Simulation summary

Formula, Symmetry, System, Theory, Remark, Quadrupolar coupling constant CQ of ¹¹⁵In [MHz], EFG asymmetry parameter η, Integrated spin magnetization in the atom's Voronoi volume [electrons], PAW-sphere s spin population of the atom [electrons], net p-electron spin within the atom's projector augmented-wave sphere [electrons], Nd↑ − Nd↓ in the atom's PAW sphere [electrons]
bixbyite In2O3, Ia-3, "Al on In's site next to Zn on In's site, charge 0, spin 1/2, on the In site with 6 O at a mean 2.18 Å and the In site with 6 O at a mean 2.19 Å, about C1 symmetry, nucleus: In with 6 O at 2.11 to 2.28 Å, 4.69 Å from the atom with the most spin", HSE06, "a lower, rearranged state exists", -162, 0.61, 0.001, -0.001, 0.001, 0.002